Simulation summary

Task: estimate the r²SCANh result for TlBa2NbO6 (Fm-3m).
Answer: calculated least direct gap 3.87 eV, density 7.47 g/cm³ and energy above competing phases -31 meV/atom

Q: What does HSEsol give for RbNaCdTe$_{2}$ (I$\bar{4}$m2, No. 119)?
A: The calculated least direct gap is 1.79 eV, the density is 4.66 g/cm³ and the energy above competing phases is 17 meV/atom.